DFT results

[DFT-PBEsol] IrPtSi4 (space group R-3m, rhombohedral), pressurized to 2 GPa: atomic volume = 15.4 Å³/atom
[PBE+D3(BJ)] CdHgS2 (space group P-4m2): atomic volume = 25.7 Å³/atom